Computed values

| formula | space group | method | result |
|---|---|---|---|
| ordered MgGe0.5Si0.5As2 | I-4, no. 82 | r2SCAN | density 3.89 g/cm3; energy relative to competing phases 3 meV/atom; cohesive energy of the solid 3.32 eV/atom |
| YAgTe2 | P-42_1m, no. 113 | HSE06 | calculated bandgap 1.44 eV |
| ordered ZnSe0.5S0.5 | P-4m2, no. 115 | HSE06 | calculated bandgap 2.82 eV |
| Sr4OF6 | P42/nmc | HSE06 | calculated minimum vertical gap between the valence and conduction bands 5.47 eV; calculated band gap in the presence of spin-orbit coupling 5.46 eV |